Calculated properties

[LDA] rock-salt barium sulfide, (110)-oriented surface, film 4.4 angstroms in thickness: E_vac − E_VBM = 4.21 eV [observed: BaS (cubic, Fm-3m): ionisation energy 4.9 eV (298 K, photoelectric threshold)]